DFT results

HfTaVSi<sub>6</sub> (P2) by r²SCAN+SOC => density of states within about 0.4 eV of the Fermi level 0.272 states/eV per atom
gamma-MoC (P-6m2), Bi substituting for Mo, 1 in 18 by r²SCAN+SOC => density of states within about 0.4 eV of the Fermi level 0.255 states/eV per atom
Hf<sub>5</sub>ZrC<sub>4</sub>N<sub>2</sub> (P3m1), neutral V<sub>C</sub> center (site 3 of 4), 48 atoms/cell by optB88-vdW => density of states within about 0.4 eV of the Fermi level 0.211 states/eV per atom
PuReB<sub>2</sub> (Pnma), neutral V<sub>B</sub> center, 32 atoms/cell by DFT-PBEsol => density of states within about 0.4 eV of the Fermi level 1.393 states/eV per atom, spin polarisation near the Fermi level -0.65 %, net spin moment of the cell 0.256 μB, largest spin moment on one atom 3.948 μB